Simulation summary

Formula & Symmetry & Functional & Result \\
\hline
CuNpO$_{4}$ & P2$_{1}$/c & r2SCAN+U & calculated min. direct gap 1.38 eV; bandgap calculated with spin–orbit coupling (SOC) 1.16 eV \\
C$_{12}$H$_{9}$N$_{2}$O$_{5}$PV & P2$_{1}$/m & HSE06 & calculated min. direct gap 2.95 eV \\
BaCrS$_{2}$ & P4/nmm & HSE06 & calculated min. direct gap 1.15 eV \\
Cs$_{3}$RhBr$_{6}$ & C2/m & HSE06 & calculated min. direct gap 3.19 eV; bandgap calculated with spin–orbit coupling (SOC) 3.08 eV \\